Simulation summary

Crystal & Symmetry & Method & Result \\
\hline
MgNiP2O7 & P-1 & HSE06 & max abs(m) in Ni atomic spheres 1.72 Bohr magnetons \\
Pb2CeFeO6 & R3 & HSE06 & max abs(m) in Fe atomic spheres 4.02 Bohr magnetons; max abs(m) in Pb atomic spheres 0.15 Bohr magnetons; max abs(m) in O atomic spheres 0.11 Bohr magnetons \\
orthorhombic O4OsSr & Pbcm & HSE06 & max abs(m) in Os atomic spheres 0.77 Bohr magnetons; max abs(m) in O atomic spheres 0.11 Bohr magnetons \\
CuC3N7H4 & P-1 & HSE06 & max abs(m) in Cu atomic spheres 0.67 Bohr magnetons \\
CoMn2O6 & P-31m & HSE06 & max abs(m) in Mn atomic spheres 2.68 Bohr magnetons; max abs(m) in Co atomic spheres 1.12 Bohr magnetons \\
CsTiF4 & P4/nmm & HSE06 & max abs(m) in Ti atomic spheres 0.70 Bohr magnetons \\
Ag2TaF8 & C2/m & HSE06 & max abs(m) in Ag atomic spheres 0.32 Bohr magnetons; max abs(m) in F atomic spheres 0.16 Bohr magnetons \\
triclinic CuK2O8Se2 & P-1 & HSE06 & max abs(m) in Cu atomic spheres 0.76 Bohr magnetons \\
triclinic Ag2BaF8Ga & P-1 & HSE06 & max abs(m) in Ag atomic spheres 0.33 Bohr magnetons; max abs(m) in F atomic spheres 0.11 Bohr magnetons \\
rhombohedral AlO12Rb2Te3 & R-3m & HSE06 & max abs(m) in O atomic spheres 0.15 Bohr magnetons \\
Ba7CoV6O21Cl4 & Cmcm & HSE06 & max abs(m) in Co atomic spheres 2.63 Bohr magnetons \\
Na3MoBr8 & C222 & HSE06 & max abs(m) in Mo atomic spheres 1.35 Bohr magnetons \\
monoclinic CoO8PbSe2 & C2/m & HSE06 & max abs(m) in Co atomic spheres 2.62 Bohr magnetons \\
triclinic BrCl3Mo & P-1 & HSE06 & max abs(m) in Mo atomic spheres 1.35 Bohr magnetons \\
orthorhombic AlO4VZn & Imma & HSE06 & max abs(m) in V atomic spheres 1.54 Bohr magnetons \\
monoclinic C2H8Cl3CuN & C2/c & HSE06 & max abs(m) in Cu atomic spheres 0.66 Bohr magnetons; max abs(m) in Cl atomic spheres 0.13 Bohr magnetons \\